formula	space group	case	functional	remark	result
PZT 50/50	Pmm2, no. 25	-1.5% biaxial strain in the (001) plane	PBEsol	-	lattice parameter a 3.948 Å; b-axis lattice constant 7.815 Å; c-axis lattice parameter 4.400 Å; calculated density 7.945 g/cc; mean distance to the closest neighbouring atom 2.024 Å; min. O–1NN distance 1.754 Å
Zn5S4Se	R3m	-	r²SCAN	-	CBM effective mass 0.18 m_0
Al2As6Ga5Sb	R3m, no. 160	at 2 GPa	PBEsol	-	lattice parameter a 4.018 Å; c-axis lattice parameter 69.01 Å; calculated density 5.028 g/cc; mean distance to the closest neighbouring atom 2.444 Å; min. As–1NN distance 2.430 Å; d_max from As to its first coordination shell 2.451 Å
N2NbTi	P4/mmm, no. 123	+1.6% uniaxial strain along [001]	PBEsol	doubtful: the k-mesh, or the interpolation on it, may be too coarse	near-Fermi-level density of states (DOS, window half-width ≈ 0.2 eV) 0.470 states/eV per atom; mean Fermi speed 7.538 10⁵ m/s
GeSb2Se2Te2	I-4m2, no. 119	-	r²SCAN	-	lattice parameter a 5.931 Å; c-axis lattice parameter 11.33 Å; calculated density 6.078 g/cc; mean distance to the closest neighbouring atom 2.883 Å
rock-salt indium antimonide	-	-	PET-OMat-S (machine-learned potential)	-	energy relative to wurtzite 148.6 meV/atom
BrCdS2Sb	C2/m, no. 12	+3% uniaxial strain along [100]	r²SCAN	-	total (electronic + ionic) dielectric constant 35.0
Co3Fe13	P4/mmm, no. 123	+3% biaxial strain in the (001) plane, other dimensions held	EAM (force field)	-	E(ε) − E(0) 23.66 meV/atom; mean biaxial stress (tension positive) 10.26 GPa